{"compound": "Sc2CoAl8", "space_group": "P4/mmm", "method": "DFT-r2SCAN", "mean density of states in a window of roughly ±0.4 eV centred on E_F [states/eV per atom]": 0.315}